First-principles data

With DLPNO-CCSD(T)/CBS//B3LYP-D4 plus ωB97M-V/SMD solvation, we obtain for HF2⁻-induced splitting of Al(OH)2(H2O)-NHAl(OH)2(H2O) (AlN model cluster) at its Al–N bond under aqueous conditions (3 added explicit waters, c(etchant) = 1 mol/L, via initial addition of the new group to the metal) (remark: this method missed its lab check; includes the metal's uptake of water; the metal may hold too few waters; forms with a further bridge, which can be much lower, were left out) a G_rel of the product complex (25 °C, reference: infinitely separated reactants) of -126.6 kJ/mol.